Simulation summary

crystal; space group; case; theory; density of electronic states g(E) within roughly 0.4 eV on either side of the Fermi level [states/eV per atom]
Pt3Al; I4/mcm; Li substituting for Al, 25% Li; SG4; 0.642